{"compound": "MgCdPb₂P₄", "space_group": "I-4", "method": "SCAN", "remark": "doubtful: it includes the strain energy of another functional's geometry", "formation energy [eV per atom]": -0.07}